Simulation summary

When Al₂Zn₁₅Ca₂ (space group R-3m) is calculated with r²SCAN, the cell volume per atom is 16.0 Å3/atom. When Ga₅Rh₂Mg (space group Immm) is calculated with r²SCAN, the cell volume per atom is 15.9 Å3/atom. We ran r²SCAN on Pt₆Ni₂Ta (space group C2/m) and found that its cell volume per atom is 14.4 Å3/atom. We ran r²SCAN on IrCr₈ (space group I4/mmm) and found that its cell volume per atom is 13.2 Å3/atom. We ran r²SCAN on GaY₄TeS₂ (space group P2/m) and found that its cell volume per atom is 24.4 Å3/atom. We ran r²SCAN on Ni3Sn-type La3Al (space group P63/mmc) and found that its cell volume per atom is 30.9 Å3/atom. We ran r²SCAN+U on V₄NiCuO₁₂ (space group C2) and found that its cell volume per atom is 13.1 Å3/atom. When La2PtSi3 (space group P6/mmm) is calculated with r²SCAN, the cell volume per atom is 22.0 Å3/atom.